Computed values

## S diffusion along the coincidence interface of Cu(111) with Ta-terminated WC-type TaN(0001), matched at 4:3 surface cells, rotated by 30°, TaN strained by -0.6% and -0.6%
RPBE results
remark: the same calculation in r2SCAN missed its lab check; an idealized interface; may depend on the cell's width
migration barrier of the S_Cu–V_Cu complex in the [-101] direction: 0.63 eV
migration barrier of the S_Cu–V_Cu complex in the [1-21] direction: 0.63 eV